DFT results

Compound, Case, Theory, Remark, Segregation energy from a substitutional site in bulk Mo (negative if bound) (most stable site) [eV]
silver solute at the Σ3[1-10](112) symmetrical tilt grain boundary in body-centered cubic molybdenum, one solute atom per 0.73 nm², r2SCAN meta-GGA, this method missed its lab check, -0.39